Calculations on tantalum chromium carbide (Ta$_2$CrC$_3$) (Immm) (+2% equibiaxial strain in (001)) with TPSS yield a DOS near E$_F$ (about ±0.2 eV) of 0.281 states/eV per atom, a spin polarization near the Fermi level of -1.57 % and a maximum atom-resolved spin moment of 2.234 μB.
Calculations on intermetallic MnFePd$_3$Ni$_3$ (P$\bar{4}$m2) (uniaxial strain ∥ [110]: -0.5%) with PBEsol yield a DOS near E$_F$ (about ±0.2 eV) of 0.687 states/eV per atom, a spin polarization near the Fermi level of -54.37 % and a maximum atom-resolved spin moment of 3.670 μB.
With PBE, we obtain for copper silver chloride (CuAgCl$_2$) (P4/mmm) (lattice parameters set to NaAgCl$_2$ values) (remark: doubtful) a DOS near E$_F$ (about ±0.2 eV) of 0.122 states/eV per atom.
Calculations on Si2C3 (R-3m) with r2SCAN yield a DOS near E$_F$ (about ±0.2 eV) of 0.184 states/eV per atom.
Calculations on rocksalt InP (Fm$\bar{3}$m) with LDA yield a DOS near E$_F$ (about ±0.2 eV) of 0.536 states/eV per atom, a mean magnitude of the group velocity on the Fermi surface of 7.659 10⁵ m/s, a modulus of rigidity (Hill average) of 41.78 GPa, a VRH Young's modulus of 108.2 GPa and a total energy per atom referenced to the zinc-blende (B3) structure of 171.2 meV per atom. Experimentally, InP (F-43m) has a shear modulus of 34 GPa and a Young's modulus of 89 GPa.
With rev-vdW-DF2, we obtain for tantalum tungsten sulfide (TaWS$_4$) (P$\bar{6}$m2) a DOS near E$_F$ (about ±0.2 eV) of 0.394 states/eV per atom.
Calculations on MoGeSi (I4mm) (+2.4% equibiaxial strain in (001)) with LDA (remark: doubtful: the average over energy may be far from the value at the Fermi level itself, and can even change the other way) yield a DOS near E$_F$ (about ±0.2 eV) of 0.109 states/eV per atom.
Calculations on intermetallic CoCuAl$_5$ (Cm) (-0.5% equibiaxial strain in (010)) with LDA yield a DOS near E$_F$ (about ±0.2 eV) of 0.440 states/eV per atom.